{"formula": "tetragonal Ag2AuSbTe4", "sg": "I-42m", "xc": "HSE06 hybrid DFT", "density of states within about 0.2 eV of the Fermi energy [states/eV per atom]": 0.060}
{"formula": "MgHfPtZn", "sg": "F-43m", "xc": "PET-OMat-S (machine-learned potential)", "longitudinal wave speed c_L in a polycrystal [km/s]": 4.066, "speed of sound (shear waves, polycrystal) [km/s]": 2.028, "θ_D from elastic constants [K]": 262.5}
{"formula": "Nb11Os", "sg": "Immm", "xc": "DFT (PBEsol)", "θ_D from elastic constants [K]": 281.4}
{"formula": "orthorhombic Ir2Ni", "sg": "Immm", "xc": "AM05", "density of states within about 0.2 eV of the Fermi energy [states/eV per atom]": 1.091, "average band velocity magnitude at E_F [10⁵ m/s]": 3.758}